First-principles data

| Crystal | System | Method | Remark | Preferred charge state in the p-type limit (Fermi level at the GaAs VBM) [e] | Stable charge q at the GaAs conduction-band edge Fermi level position [e] |
|---|---|---|---|---|---|
| V_O defect in the vicinity of the interface between Al2O3 and the As-terminated (001) surface of GaAs | 4.0 Å into amorphous Al2O3 from interface 1, the upper As-terminated GaAs(001) face against Al2O3, site bonded to 3 Al | TASK | one site in one model; shallow levels aren't counted; a lower structure may be missing | 2 | 0.00 |
| As vacancy near the interface of Al0.25Ga0.75As strained in-plane to the GaAs(001) lattice | distance into Al0.25Ga0.75As from interface 2: 7.8 Å, first coordination shell of 1 Al and 3 Ga | HISS | one site in one model; shallow levels aren't counted | 3 | -3 |